Calculations on substitutional Cr on the Co site in Heusler FeCo2Ge (substituted fraction x = 1/16) with DFT (r2SCAN) (remark: doubtful) yield a ΔE_sub of 0.91 eV.
With DFT (PBEsol), we obtain for Sn substituting for Al in Ti3AlC [R-3m] (1 in 7) a ΔE_sub of -0.26 eV.
With r²SCAN+SOC, we obtain for substitutional Sn on the Ge site in CaLaPd4Ge2 [P-6m2] (substituted fraction x = 1/8) (remark: doubtful: it includes the strain energy of another functional's geometry) a ΔE_sub of -0.03 eV.
With r²SCAN+rVV10, we obtain for Ag substituting for Mg (4-fold site) in Mg3BN3 [P4/mmm] (1 in 24) a ΔE_sub of 3.68 eV.
Calculations on Ga substituting for In in Zr6AgIn [Pm-3] (1 in 4) with DFT (PBEsol) yield a ΔE_sub of -0.34 eV.
With rVV10, we obtain for S substituting for Se (next to 2 In, 1 Sb and 1 Se) in InSbSe4 [P2/m] (1 in 16) a ΔE_sub of -0.14 eV.
With DFT (PBEsol), we obtain for substitutional Pb on the Sn site in Ti2SnN [P6_3/mmc] (substituted fraction x = 1/8) a ΔE_sub of 0.70 eV.
With hybrid DFT (HSE06), we obtain for In substituting for Sn (site 2 of 2) in Sn3Si5 [I-42m] (1 in 15) (remark: doubtful: it includes the strain energy of another functional's geometry) a ΔE_sub of 0.75 eV.
Calculations on S substituting for Se (site 1 of 2) in Pd3CuSe6 [R3] (1 in 24) with hybrid DFT (HSE06) yield a ΔE_sub of 0.17 eV.
With OFR2, we obtain for substitutional Sn on the Nb site in Cs2AgNbSe4 [Fddd] (substituted fraction x = 1/4) (remark: doubtful: it includes the strain energy of another functional's geometry) a ΔE_sub of 2.88 eV.
With DFT (r2SCAN), we obtain for substitutional Zn on the Pd site in Pd2AuCu3 [P4/mmm] (substituted fraction x = 1/8) a ΔE_sub of -0.12 eV.
With WC, we obtain for substitutional Hf on the Te site in paratellurite (TeO2) (substituted fraction x = 1/8) (remark: doubtful: it includes the strain energy of another functional's geometry) a ΔE_sub of -6.73 eV.
Calculations on Si substituting for Ge in Hf4GeC2Bi [P-6m2] (1 in 4) with r²SCAN+D3(BJ)-ATM+SOC (remark: doubtful: it includes the strain energy of another functional's geometry) yield a ΔE_sub of 0.23 eV.
With SOGGA, we obtain for substitutional Se on the Te site in MgPd5Te [P4/mmm] (substituted fraction x = 1/4) (remark: doubtful: it includes the strain energy of another functional's geometry) a ΔE_sub of 0.34 eV.
Calculations on substitutional Pb on the Ge site in Co5Ge3 [P6_3/mcm] (substituted fraction x = 1/12) with optPBE-vdW (remark: doubtful: it includes the strain energy of another functional's geometry) yield a ΔE_sub of 2.21 eV.
With r²SCAN+SOC, we obtain for Cl substituting for Te in Sc2AsTe [R-3m] (1 in 7) (remark: doubtful: it includes the strain energy of another functional's geometry) a ΔE_sub of -0.22 eV.
Calculations on substitutional Au on the Ir site (next to 8 Ir and 4 Ru) in RuIr3 [P4/mmm] (substituted fraction x = 1/24) with DFT (PBEsol) yield a ΔE_sub of 1.32 eV.
Calculations on substitutional Ga on the Sn site in SnSSe [P6_3mc] (substituted fraction x = 1/8) with r²SCAN+rVV10 yield a ΔE_sub of 0.73 eV.
Calculations on substitutional Pt on the Pd site (12-fold site) in La3Pd5Si [C2/m] (substituted fraction x = 1/20) with hybrid DFT (HSE06) yield a ΔE_sub of -0.41 eV.
With DFT (PBEsol), we obtain for substitutional Ag on the Mg site in MgMnAu2 [P4/mmm] (substituted fraction x = 1/8) a ΔE_sub of 0.90 eV.
With DFT (LDA), we obtain for P substituting for Se (5-fold site) in CaY2Se4 [P2/m] (1 in 16) (remark: doubtful: it includes the strain energy of another functional's geometry) a ΔE_sub of 2.58 eV.
With PET-OMat-S (machine-learned potential), we obtain for substitutional Zn on the In site (site 6 of 7) in Ti5In11 [P4mm] (substituted fraction x = 1/22) a ΔE_sub of -0.07 eV.
With DFT (PBEsol), we obtain for substitutional I on the Cl site (4-fold site) in KCl3 [P-1] (substituted fraction x = 1/24) a ΔE_sub of -0.35 eV.
With HSE06+D3(BJ), we obtain for substitutional I on the Se site (site 3 of 5) in Mo3VSe7Te [Cm] (substituted fraction x = 1/28) a ΔE_sub of 0.31 eV.